DFT results

When Co diffusion along the Σ13 (510)[001] symmetric tilt grain boundary in fcc Cu is calculated with GGA-PBEsol (remark: the same calculation in r2SCAN missed its lab check), the E(substitutional Co) − E(most stable Co state there) is 0.00 eV, the energy of the Co–vacancy pair on the Cu lattice sites above the Co ground-state configuration there is 0.09 eV and the relative energy of the Co interstitial or interstitialcy, referenced to the most stable Co state there is 0.02 eV.